Computed values

rhombohedral AlLaO₃, Ni replacing Al (Ni(Al)), minimum-energy configuration at every charge state by DFT (r2SCAN) (remark: not checked against measurements) => (0/-1) CTL above the VBM 1.26 eV
monoclinic ZrO2 (P21/c), C on O's site next to Ga on Zr's site, in its lowest form at each charge by DD-r2SCAN (remark: its two charges lie on unlike sites or axes; not checked against measurements) => (+1/-3) CTL above the VBM 3.85 eV, ∂(ε(+1/-3) − E_VBM)/∂P 21 meV/GPa, d(E_C − E_T)/dp, +1/-3 level -20 meV/GPa
monoclinic HfO₂ (P2₁/c), Si–W defect pair (Si(Hf)–W(Hf)), minimum-energy configuration at every charge state by DD-r2SCAN (remark: its two charges lie on unlike sites or axes; not checked against measurements) => (+1/0) CTL above the VBM 4.21 eV, ∂(ε(+1/0) − E_VBM)/∂P 16 meV/GPa, d(E_C − E_T)/dp, +1/0 level -8 meV/GPa
Hf atom occupying the N lattice site of a freestanding h-BN single layer by r2SCAN+rVV10 (remark: the same atoms are lower as another defect; such values missed their lab check) => (+1/0) CTL above the VBM 0.89 eV, absolute (+1/0) transition level (vacuum level = 0) -5.15 eV, (0/-1) CTL above the VBM 3.46 eV, absolute (0/-1) transition level (vacuum level = 0) -2.58 eV